DFT results

ScAlCO (R-3m, no. 166) / DFT (PBEsol) / frequency of the lowest Γ-point optical mode (negative values denote imaginary frequencies) 129.9 cm⁻¹
Lu2Sc3AgSe8 (R3m, no. 160) / BEEF-vdW / E_form -1.53 eV/atom
Cr2MoRh9 (P-3m1, no. 164) / DFT (r2SCAN) / cell volume per atom 13.7 Å³/atom
InGa3N4 (P-4m2), +2.25% uniaxial strain along [100] / DFT (r2SCAN) / cell length c 9.183 Å / D_calc 6.300 g/cc / mean nearest-neighbor separation 1.988 Å / minimum first-shell distance around N 1.962 Å / longest N bond length in the first coordination shell 2.142 Å / average transverse strain -0.620 %
MgZr3Pt2AgAl2 (Amm2, no. 38) / DFT (PBEsol) (remark: without LO-TO splitting) / highest optical phonon frequency at Γ 316 cm⁻¹
Mg3ZnGe2O8 (R-3m, no. 166) / SevenNet-l3i5 (machine-learned potential) / incompressibility 159 GPa
Ti4NiPd (P4/mmm) / r²SCAN+rVV10 / cell volume per atom 15.1 Å³/atom
Ti3Nb (Amm2, no. 38) / WC / electronic DOS in a window of about ±0.2 eV centered on the Fermi energy 1.712 states/eV per atom / average band velocity magnitude at E_F 2.485 10⁵ m/s